DFT results

compound & case & theory & remark & thermodynamic transition level ε(0/-1) relative to the valence band maximum of amorphous ZrO$_2$ [eV] & thermodynamic transition level ε(-1/-2) relative to the valence band maximum of amorphous ZrO$_2$ [eV] \\
\hline
interstitial O near the interface of amorphous ZrO2 on amorphous Al2O3 & 3.2 Å into the amorphous ZrO2 from interface 2, bonded to 2 O at charge +2, bonded to 3 Zr at charge -2 & HISS & one site in one model; a metastable level in HSE06; the defect moves or rebonds away from this site; its depth differs with its charge; the same calculation in HSE06 missed its lab check & 2.48 & 2.08 \\